{"compound": "zircon-type ZrSiO4", "system": "N replacing O (NO)", "method": "DD-RSH-CAM", "remark": "this method missed its lab check", "E(4+/0) - E_VBM [eV]": 2.64, "E_CBM - E(4+/0) [eV]": 5.35, "E(0/−) - E_VBM [eV]": 3.63, "E_CBM - E(0/−) [eV]": 4.37}
{"compound": "bixbyite yttrium oxide", "system": "Al–Zr defect pair (AlY–ZrY), lowest-energy structure taken separately for each charge", "method": "hybrid DFT (HSE06)", "remark": "the supercell may bias an open shell's anisotropy; unreliable, as a carrier is only weakly bound; not checked against measurements", "ΔE^f (q = 0, hydrostatic, ΔV/V0 = -1.5%) [meV]": -197, "ΔE^f (q = 0, hydrostatic, ΔV/V0 = +1.5%) [meV]": 174, "formation energy shift for q = 0 under -2% in-plane biaxial strain on (001), energetically preferred orientation [meV]": -421, "formation energy shift for q = 0 under +2% in-plane biaxial strain on (001), energetically preferred orientation [meV]": 50, "ΔE_form (-1% strain, uniaxial stress ∥ [110], q = 0, most stable orientation) [meV]": -132, "ΔE_form (+1% strain, uniaxial stress ∥ [110], q = 0, most stable orientation) [meV]": -35}
{"compound": "amorphous oxide with a metal composition of In:Ga:Zn = 10:1:1", "system": "O atom (bonded to 4 In at 2.11 to 2.46 Å), defect-free quenched configuration #7", "method": "LAK on r2SCAN geometries", "remark": "such values missed their lab check; a learned potential made the glass", "¹⁷O NMR quadrupolar coupling parameter C_Q [MHz]": 1.52}
{"compound": "θ-TaN(0001), with a full layer of NH in the places of the next N", "system": "reaction N-TaCl4* + H → N-TaCl3* + HCl (ligand's removal by a hydrogen atom; following N-H* + TaCl5 → N-TaCl4* + HCl; the grafted Ta is bonded to one N of the surface), 0.89 nm² supercell", "method": "r2SCAN+rVV10", "remark": "not checked against measurements", "ΔE‡ (from the adsorbed state) [eV]": 0.15}
{"compound": "amorphous Ta60Ti15N25 (a-Ta60Ti15N25)", "system": "static configuration from a melt quench", "method": "LDA + Kubo-Greenwood on PBEsol geometries", "remark": "the same calculation in r2SCAN missed its lab check on glasses; a learned potential made the glass", "residual electrical resistivity ρ_res [μΩ cm]": 176}
{"compound": "Co occupying Ti sites at the (101) twin plane in C54 TiSi2", "system": "1.24 solute atoms per nm², axes named a < b < c", "method": "RPBE", "remark": "not checked against measurements", "lowest segregation energy relative to the same kind of site in bulk TiSi2 (negative if bound) [eV]": -0.11}
{"compound": "bare (100) face of Al", "system": "recoil ejection of Al from the surface, Al launched straight out along the surface normal, E_recoil = 12.36 eV, 12×Al-Al bonds, 2.03 Å under the highest atom, A = 1.27 nm², T = 0 K, one run", "method": "r2SCAN molecular dynamics", "magnetisation integrated within the Al's atomic spheres at t = 118.74 fs [Bohr magnetons]": 0.00, "magnetisation integrated within the Al's atomic spheres at t = 135.32 fs [Bohr magnetons]": 0.00}
{"compound": "organosilicate glass (SiCOH) with CH3/Si = 1 (Si22C22O33H66 model)", "system": "reaction Si-O + CH3OH → Si-OCH3 + H-O of one molecule with one Si-O bond, one bond chosen for product stability, 1.63 Å long, coordination 4 O at the attacked Si and 2 Si at the leaving O, angle at that O 128°", "method": "PBE0-D3(BJ) on r2SCAN+rVV10 geometries", "remark": "barely checked against measurements; the glass is a bond-switching model; probably about 0.2 eV too low, to judge by coupled cluster on molecules", "ΔE‡ (relative to the separated gas molecule and glass) [eV]": 1.79, "energy barrier relative to the most stable pre-reaction complex at the bond [eV]": 1.78}
{"compound": "the reaction Rh(EtCp)(chd)* → Rh(cyclo[CH2CHCHCHCHCH])(EtCp)* + H* on Rh(111) precovered with 7.6 O per nm²", "system": "1.57 nm² cell, chd: 1,3-cyclohexadiene", "method": "r2SCAN+rVV10//rev-vdW-DF2", "remark": "the same calculation in rev-vdW-DF2 missed its lab check on clean surfaces' barriers; the energy of spin polarization is rev-vdW-DF2's; the layer rearranges into a lower form than its reference; includes a transfer of charge that depends on the cell, and is probably overstated; the layer has a lower arrangement that the search missed; counts from the reactant's rearranged layer; the top may be too high, as its layer is in a higher form than the reactant's; the search may have missed a lower arrangement of the layer; the slab's lower magnetic state isn't used", "ETS − EIS, with the adsorbed reactant as initial state [eV]": 0.17}
{"compound": "beta-gallium oxide", "system": "Li–Li defect pair (LiGa–LiGa), q = 0, 4-fold coordinated Ga site, host Ga–O bond lengths 1.84–1.87 Å", "method": "DFT (r2SCAN)", "remark": "such values missed their lab check, which had only other elements", "initial-state chemical shift of the Ga 2p binding energy with respect to the defect-free host, averaged over 4 atoms located 3.5 Å from the center of the defect [eV]": 0.45, "initial-state chemical shift of the Ga 2p binding energy with respect to the defect-free host, averaged over 2 atoms located 4.1 Å from the center of the defect [eV]": -0.21}
{"compound": "gaseous MeC≡CMe", "system": "name: 2-butyne", "method": "G0W0@ωB97X-D3(BJ)//ωB97X-D3(BJ)", "ionisation energy of occupied level 1, counted from the highest, degenerate levels grouped [eV]": 9.8, "ionisation energy of occupied level 2, counted from the highest, degenerate levels grouped [eV]": 14.8, "ionisation energy of occupied level 3, counted from the highest, degenerate levels grouped [eV]": 14.9, "ionisation energy of occupied level 4, counted from the highest, degenerate levels grouped [eV]": 15.2, "ionisation energy of occupied level 5, counted from the highest, degenerate levels grouped [eV]": 16.3}
{"compound": "gaseous Mg(OH)2", "system": "name: dihydroxomagnesium", "method": "binary-encounter-Bethe (BEB) theory on Hartree-Fock orbitals with an ωB97M-V threshold", "remark": "this method missed its lab check", "peak total electron-impact ionisation cross-section [Å²]": 6.45}